DFT (LDA) run on Ti2Se3Te [P3m1, No. 156], under biaxial strain of +0.5% in the (0001) plane finished: average volume per atom = 22.2 Å³ per atom